Simulation summary

## monoclinic F7Fr3Y in Cm, no. 8
DFT-HSE06 results
sizes of the largest moments within atomic spheres (F): 0.48 μB

## TlHg2MnCl8 in P-1
DFT-HSE06 results
sizes of the largest moments within atomic spheres (Mn): 3.71 μB

## Rb3Ag2SrF9 in C2/m
DFT-HSE06 results
sizes of the largest moments within atomic spheres (Ag): 0.63 μB
sizes of the largest moments within atomic spheres (F): 0.11 μB

## rhombohedral BaC4Ni3O12 in R32, no. 155
DFT-HSE06 results
sizes of the largest moments within atomic spheres (Ni): 1.74 μB

## K2Co2F7 in Ama2
DFT-HSE06 results
sizes of the largest moments within atomic spheres (Co): 3.15 μB
sizes of the largest moments within atomic spheres (F): 0.14 μB

## trigonal BaGeO6Pt in P312, no. 149
DFT-HSE06 results
sizes of the largest moments within atomic spheres (Pt): 0.59 μB
sizes of the largest moments within atomic spheres (O): 0.18 μB

## Na2HgMnI6 in R3
DFT-HSE06 results
sizes of the largest moments within atomic spheres (Mn): 4.64 μB

## triclinic C13H11CuN3O5S in P1, no. 1
DFT-HSE06 results
sizes of the largest moments within atomic spheres (Cu): 0.73 μB

## cubic BiCu7O12 in Im-3, no. 204
DFT-HSE06 results
sizes of the largest moments within atomic spheres (Cu): 1.04 μB

## tetragonal BrCuIO2Sr2 in I4mm, no. 107
DFT-HSE06 results
sizes of the largest moments within atomic spheres (Cu): 0.67 μB

## triclinic F6O2V3 in P-1, no. 2
DFT-HSE06 results
sizes of the largest moments within atomic spheres (V): 1.51 μB
sizes of the largest moments within atomic spheres (O): 0.17 μB

## MnF3 in P42/mnm
DFT-HSE06 results
sizes of the largest moments within atomic spheres (Mn): 3.29 μB
experimental value: MnF3 (monoclinic, C2/c): ordered moment 4 μB (for Mn, neutron diffraction)

## Ba2Cu(PO4)2 in C2/m
DFT-HSE06 results
sizes of the largest moments within atomic spheres (Cu): 0.76 μB

## CrRe2O8 in C2/m
DFT-HSE06 results
sizes of the largest moments within atomic spheres (Cr): 2.92 μB

## monoclinic CoF6InTl in C2/m, no. 12
DFT-HSE06 results
sizes of the largest moments within atomic spheres (Co): 2.62 μB

## monoclinic B4Ca3Mn3O15Y in Pm, no. 6
DFT-HSE06 results
sizes of the largest moments within atomic spheres (Mn): 3.30 μB